DFT results

gaseous AlF3(NCMe)⁺, doublet, cation of: (acetonitrile)trifluoroaluminium by ωB97X-D3(BJ) => minimum Al–F distance between central atom and ligand 1.615 Å, maximum centre-to-ligand Al–F distance 1.741 Å, aluminum–nitrogen distance 1.876 Å, min ∠F-Al-F 70 °, widest F–Al–F angle 126 °, smallest F–Al–N bond angle 108 °